First-principles data

With G0W0 with spin-orbit coupling, we obtain for Na$_2$TeI$_6$ (R$\bar{3}$) a calculated VBM–CBM gap of 2.77 eV.